With LAK, we obtain for KHgI3 (space group Pm-3m) an electronic density of states near the Fermi level (within about 0.2 eV) of 0.217 states/eV per atom.